Relaxed structures from a DFT study of the Si vacancy on Si-terminated MnP-type PdSi(001)

They can include metastable forms and reference structures, such as a clean host or a free molecule. Learned potentials proposed many of the starting structures, and made any amorphous part.

A slab (Pd72Si83), relaxed in r2SCAN with the first 72 atoms held:
155
Lattice="10.3501 -11.1664 0 10.3501 11.1664 0 0 0 24" pbc="T T F"
Si 7.763 -6.566 6.5
Si 11.213 -6.566 6.5
Si 4.313 -0.982 6.5
Si 7.763 -0.982 6.5
Si 11.213 -0.982 6.5
Si 14.663 -0.982 6.5
Si 18.113 -0.982 6.5
Si 4.313 4.601 6.5
Si 7.763 4.601 6.5
Si 11.213 4.601 6.5
Si 14.663 4.601 6.5
Si 11.213 10.184 6.5
Pd 9.488 -8.358 7.228
Pd 12.938 -8.358 7.228
Pd 2.587 -2.775 7.228
Pd 6.038 -2.775 7.228
Pd 9.488 -2.775 7.228
Pd 12.938 -2.775 7.228
Pd 16.388 -2.775 7.228
Pd 6.038 2.808 7.228
Pd 9.488 2.808 7.228
Pd 12.938 2.808 7.228
Pd 16.388 2.808 7.228
Pd 9.488 8.391 7.228
Pd 6.038 -5.567 7.951
Pd 9.488 -5.567 7.951
Pd 12.938 -5.567 7.951
Pd 2.587 0.016 7.951
Pd 6.038 0.016 7.951
Pd 9.488 0.016 7.951
Pd 12.938 0.017 7.951
Pd 16.388 0.017 7.951
Pd 19.838 0.017 7.951
Pd 6.038 5.6 7.951
Pd 9.488 5.6 7.951
Pd 12.938 5.6 7.951
Si 11.213 -9.357 8.679
Si 4.313 -3.774 8.679
Si 7.763 -3.774 8.679
Si 11.213 -3.774 8.679
Si 14.663 -3.774 8.679
Si 4.313 1.809 8.679
Si 7.763 1.809 8.679
Si 11.213 1.809 8.679
Si 14.663 1.809 8.679
Si 18.113 1.809 8.679
Si 7.763 7.393 8.679
Si 11.213 7.393 8.679
Si 9.488 -7.393 9.565
Si 12.938 -7.393 9.565
Si 2.587 -1.809 9.565
Si 6.038 -1.809 9.565
Si 9.488 -1.809 9.565
Si 12.938 -1.809 9.565
Si 16.388 -1.809 9.565
Si 6.038 3.774 9.565
Si 9.488 3.774 9.565
Si 12.938 3.774 9.565
Si 16.388 3.774 9.565
Si 9.488 9.357 9.565
Pd 7.763 -5.6 10.294
Pd 11.213 -5.6 10.294
Pd 14.663 -5.6 10.294
Pd 0.863 -0.016 10.294
Pd 4.313 -0.017 10.294
Pd 7.763 -0.016 10.294
Pd 11.213 -0.017 10.294
Pd 14.663 -0.017 10.294
Pd 18.113 -0.017 10.294
Pd 7.763 5.567 10.294
Pd 11.213 5.567 10.294
Pd 14.663 5.567 10.294
Pd 14.662 -2.798 10.934
Pd 7.789 2.777 10.919
Pd 18.108 2.759 10.924
Pd 11.202 8.369 10.931
Pd 11.206 -8.385 11.003
Pd 4.323 -2.807 10.961
Pd 7.782 -2.813 10.974
Pd 11.205 -2.813 11
Pd 4.339 2.764 11.006
Pd 11.197 2.782 10.982
Pd 14.642 2.789 10.967
Pd 7.749 8.348 10.952
Si 9.485 6.565 11.73
Si 9.518 -4.672 11.827
Si 6.016 -4.649 11.787
Si 12.939 -4.587 11.757
Si 6.057 0.949 11.753
Si 9.495 0.941 11.769
Si 16.376 0.928 11.785
Si 19.829 0.931 11.75
Si 2.581 0.983 11.79
Si 12.946 0.998 11.764
Si 6.005 6.479 11.782
Si 12.943 6.557 11.757
Si 7.697 -6.608 12.633
Si 11.235 -1.081 12.737
Si 18.085 -1.07 12.653
Si 4.345 -1.022 12.652
Si 7.783 -0.986 12.683
Si 14.677 -0.948 12.718
Si 11.147 4.602 12.656
Si 14.59 4.63 12.716
Si 7.791 4.682 12.664
Si 11.214 10.214 12.725
Si 11.216 -6.624 12.798
Si 4.386 4.388 12.807
Pd 9.361 -8.381 13.208
Pd 6.065 -2.764 13.233
Pd 16.309 -2.778 13.196
Pd 2.546 -2.682 13.156
Pd 6.319 2.803 13.234
Pd 9.401 2.856 13.218
Pd 16.403 2.852 13.168
Pd 9.519 8.456 13.184
Pd 9.455 -2.776 13.3
Pd 13.065 -2.71 13.253
Pd 12.936 2.904 13.259
Pd 2.55 2.751 13.383
Pd 13.065 -5.522 13.965
Pd 12.9 0.126 14.045
Pd 16.534 -0.057 14.143
Pd 5.981 0.014 14.088
Pd 19.734 -0.001 14.15
Pd 9.485 5.736 14.121
Pd 12.714 5.684 14.103
Pd 5.958 -5.656 14.218
Pd 9.358 -5.739 14.217
Pd 2.744 -0.017 14.155
Pd 9.498 0.056 14.162
Pd 6.024 5.55 14.19
Si 11.139 -9.483 14.748
Si 7.684 -3.921 14.741
Si 11.188 1.772 14.669
Si 4.423 1.88 14.698
Si 7.764 7.494 14.913
Si 17.916 1.831 14.996
Si 11.321 7.561 14.964
Si 14.716 -3.902 15.072
Si 8.054 1.984 15.206
Si 4.987 -3.676 15.366
Si 12.46 -3.412 15.427
Si 2.976 -2.289 15.479
Si 13.809 1.975 15.504
Si 15.921 3.231 15.46
Si 9.539 9.07 15.547
Si 9.501 -7.955 15.608
Si 10.184 -3.874 15.561
Si 16.314 -2.167 15.577
Si 6.033 3.386 15.609
Si 9.783 3.73 15.579
Si 6.52 -1.889 15.662
Si 8.947 -1.872 15.666
Si 12.242 3.751 15.684

A slab (Pd72Si83), relaxed in r2SCAN with the first 72 atoms held:
155
Lattice="10.3501 -11.1664 0 10.3501 11.1664 0 0 0 24" pbc="T T F"
Si 7.763 -6.566 6.5
Si 11.213 -6.566 6.5
Si 4.313 -0.982 6.5
Si 7.763 -0.982 6.5
Si 11.213 -0.982 6.5
Si 14.663 -0.982 6.5
Si 18.113 -0.982 6.5
Si 4.313 4.601 6.5
Si 7.763 4.601 6.5
Si 11.213 4.601 6.5
Si 14.663 4.601 6.5
Si 11.213 10.184 6.5
Pd 9.488 -8.358 7.228
Pd 12.938 -8.358 7.228
Pd 2.587 -2.775 7.228
Pd 6.038 -2.775 7.228
Pd 9.488 -2.775 7.228
Pd 12.938 -2.775 7.228
Pd 16.388 -2.775 7.228
Pd 6.038 2.808 7.228
Pd 9.488 2.808 7.228
Pd 12.938 2.808 7.228
Pd 16.388 2.808 7.228
Pd 9.488 8.391 7.228
Pd 6.038 -5.567 7.951
Pd 9.488 -5.567 7.951
Pd 12.938 -5.567 7.951
Pd 2.587 0.016 7.951
Pd 6.038 0.016 7.951
Pd 9.488 0.016 7.951
Pd 12.938 0.017 7.951
Pd 16.388 0.017 7.951
Pd 19.838 0.017 7.951
Pd 6.038 5.6 7.951
Pd 9.488 5.6 7.951
Pd 12.938 5.6 7.951
Si 11.213 -9.357 8.679
Si 4.313 -3.774 8.679
Si 7.763 -3.774 8.679
Si 11.213 -3.774 8.679
Si 14.663 -3.774 8.679
Si 4.313 1.809 8.679
Si 7.763 1.809 8.679
Si 11.213 1.809 8.679
Si 14.663 1.809 8.679
Si 18.113 1.809 8.679
Si 7.763 7.393 8.679
Si 11.213 7.393 8.679
Si 9.488 -7.393 9.565
Si 12.938 -7.393 9.565
Si 2.587 -1.809 9.565
Si 6.038 -1.809 9.565
Si 9.488 -1.809 9.565
Si 12.938 -1.809 9.565
Si 16.388 -1.809 9.565
Si 6.038 3.774 9.565
Si 9.488 3.774 9.565
Si 12.938 3.774 9.565
Si 16.388 3.774 9.565
Si 9.488 9.357 9.565
Pd 7.763 -5.6 10.294
Pd 11.213 -5.6 10.294
Pd 14.663 -5.6 10.294
Pd 0.863 -0.016 10.294
Pd 4.313 -0.017 10.294
Pd 7.763 -0.016 10.294
Pd 11.213 -0.017 10.294
Pd 14.663 -0.017 10.294
Pd 18.113 -0.017 10.294
Pd 7.763 5.567 10.294
Pd 11.213 5.567 10.294
Pd 14.663 5.567 10.294
Pd 11.227 -2.813 10.932
Pd 11.203 2.77 10.928
Pd 18.119 2.753 10.948
Pd 11.223 8.336 10.924
Pd 11.17 -8.39 10.99
Pd 4.353 -2.809 11.013
Pd 7.726 -2.793 11.007
Pd 14.656 -2.814 10.98
Pd 18.081 -2.8 10.954
Pd 4.344 2.772 10.968
Pd 7.739 2.784 10.995
Pd 14.708 2.792 11.001
Si 9.518 -4.63 11.749
Si 12.929 0.975 11.717
Si 12.949 6.495 11.743
Si 12.921 -4.671 11.795
Si 6.028 -4.575 11.808
Si 16.409 -4.58 11.774
Si 2.607 0.916 11.769
Si 9.47 0.898 11.779
Si 19.838 0.927 11.794
Si 6.033 1.013 11.791
Si 16.391 0.97 11.773
Si 9.461 6.498 11.79
Si 7.751 -6.589 12.552
Si 11.26 -0.963 12.634
Si 14.577 -1.007 12.634
Si 11.2 4.593 12.621
Si 11.198 10.118 12.612
Si 11.145 -6.624 12.746
Si 18.066 -0.947 12.716
Si 4.339 4.576 12.702
Si 4.322 -1.058 12.766
Si 7.748 -1.046 12.808
Si 7.755 4.535 12.793
Si 14.724 4.548 12.785
Pd 9.473 8.45 13.125
Pd 12.974 -8.332 13.157
Pd 12.874 -2.77 13.234
Pd 9.595 -2.723 13.164
Pd 9.546 2.803 13.182
Pd 12.868 2.852 13.163
Pd 12.87 8.362 13.191
Pd 9.404 -8.409 13.328
Pd 16.391 -2.655 13.267
Pd 16.5 2.825 13.314
Pd 5.992 2.881 13.37
Pd 6.037 -2.789 13.47
Pd 6.209 -5.577 14.132
Pd 9.297 -5.603 14.064
Pd 12.942 0.113 14.119
Pd 6.005 0.153 14.054
Pd 9.635 5.521 14.15
Pd 12.935 5.568 14.128
Pd 6.016 5.738 14.064
Pd 12.875 -5.605 14.196
Pd 2.478 -0.127 14.164
Pd 9.585 -0.034 14.157
Pd 19.897 -0.048 14.191
Pd 16.161 0.119 14.164
Si 11.214 -9.414 14.726
Si 14.611 -3.835 14.689
Si 14.659 1.939 14.744
Si 4.08 -3.816 14.903
Si 8.048 -3.63 14.857
Si 7.978 1.7 14.916
Si 18.078 1.411 14.954
Si 3.919 1.685 15.011
Si 11.369 1.909 15.018
Si 10.947 7.453 14.953
Si 7.805 -7.386 15.081
Si 11.806 -3.629 15.378
Si 9.031 8.881 15.429
Si 17.324 -3.585 15.506
Si 9.835 -2.204 15.548
Si 12.669 -7.745 15.581
Si 2.402 -2.234 15.588
Si 13.378 -1.86 15.641
Si 9.559 3.402 15.566
Si 13.159 3.53 15.566
Si 15.777 -1.822 15.67
Si 5.967 2.306 15.831
Si 6.07 -3.687 16.003
